First-principles data

r²SCAN+rVV10 run on clean (100) surface of TiN, MoCl5 adsorbed on a full inhibitor layer of butylphosphonic acid (bound by BuPO3H2 → PC4H10O3* + ½ H2; 5.6 per nm²), lateral cell area: 1.78 nm² (remark: not checked against measurements; the adsorbed precursor is ionized, so this holds only at about one per cell) finished: molecular adsorption energy (negative if bound) = -1.33 eV
optB88-vdW//r²SCAN+rVV10 run on clean (0001) facet of Ru, tricarbonyl(2,3-dimethylbutadiene)ruthenium adsorbed on a full inhibitor layer of aniline (bound by aniline → C6H6N* + ½ H2; 1.9 per nm²), less one molecule per cell,, lateral cell area: 1.57 nm² (remark: not checked against measurements) finished: molecular adsorption energy (negative if bound) = -3.51 eV
rev-vdW-DF2//r²SCAN+rVV10 run on pristine C54-TiSi2(001), tricarbonyl(trimethylenemethane)ruthenium adsorbed on a full inhibitor layer of acetylacetone (enol) (bound by Hacac → C5H7O2* + H*; 2.6 per nm²), less one molecule per cell,, lateral cell area: 1.57 nm² (remark: not checked against measurements; the slab has a lower form) finished: molecular adsorption energy (negative if bound) = -1.40 eV
optB88-vdW//r²SCAN+rVV10 run on amorphous Al2O3 with 7.2 OH per nm², trichloro(propyl)silane adsorbed, 1.11 nm² cell (remark: not checked against measurements; includes a surface proton's move; one patch of a glass that a learned potential made; the slab has a lower form) finished: molecular adsorption energy (negative if bound) = -0.93 eV
rev-vdW-DF2//r²SCAN+rVV10 run on bare W(110), HfCl4 adsorbed on a full inhibitor layer of isopropanol (bound by iPrOH → C3H7O* + ½ H2; 4.0 per nm²), 1.48 nm² cell (remark: not checked against measurements; it binds more strongly between the inhibitors) finished: molecular adsorption energy (negative if bound) = -0.33 eV
ωB97M-V//r²SCAN+rVV10 run on amorphous HfO2 with 6.7 OH per nm², tetrakis(ethylmethylamido)hafnium adsorbed, 1.19 nm² cell (remark: not checked against measurements; a lower, reacted state exists; crowded by its periodic images; includes a rearrangement of the surface; one patch of a glass that a learned potential made) finished: molecular adsorption energy (negative if bound) = -2.36 eV
ωB97M-V//r²SCAN+rVV10 run on non-crystalline SiO2 with 4.1 surface OH groups per square nanometer, Mo(C6H6)2 adsorbed, lateral cell area: 1.45 nm² (remark: not checked against measurements; a structure isn't fully relaxed; one patch of a glass that a learned potential made; the slab has a lower form) finished: molecular adsorption energy (negative if bound) = -1.14 eV
r²SCAN+rVV10 run on clean (111) facet of Cu, tetrakis(tert-butoxo)hafnium adsorbed on a full inhibitor layer of 3-hexyne (bound by hexyne → C6H9* + ½ H2; 2.7 per nm²), less one molecule per cell,, lateral cell area: 1.48 nm² (remark: not checked against measurements) finished: molecular adsorption energy (negative if bound) = -1.05 eV